| compound | space group | system | method | remark | result |
|---|---|---|---|---|---|
| α-GaN | - | Al–H defect pair (Al(Ga)–H(i)), net spin 1 μB at charge 0 and 0 μB at charge -1 | r2SCAN + one-dimensional multiphonon theory with HSE06 coupling | one charge is never the lowest (negative U); the pair isn't bound at some charges; other routes probably dominate; such values missed their lab check badly, and real capture can be far faster | hole trapping cross-section at 300 K, direct multiphonon mechanism, trap charge -1 before capture 1.4e-15 cm² |
| Mo3Si | Pm-3n | interstitial P atom (P(i)), most stable site, P next to 1 Si and 3 Mo, host Si displaced off the lattice sites | DFT-r2SCAN | - | shortest P-Si interatomic distance 1.99 angstrom; shortest P-Mo interatomic distance 2.28 angstrom; P–vacancy distance (vacancy on the nearest ideal Si site) 1.08 angstrom |